Task: estimate the r2SCAN result for Nb substituting for Mo in Mo2CSi (P-6m2) (1 in 18).
Answer: density of electronic states g(E) within roughly 0.4 eV on either side of the Fermi level 0.493 states/eV per atom